DFT results

Q: What does HSE06 ΔSCF on r²SCAN geometries give for a pair made of a Ge-on-Zr substitution and a Sr-on-Zr substitution in monoclinic ZrO2 (charge -2, atom: Sr with 7 O at 2.30 to 2.54 Å, part of the defect) (remark: such values missed their lab check, which had only other elements)?
A: The Sr 3d BE shift referenced to the strontium-on-zirconium defect with charge -2 is 0.37 eV.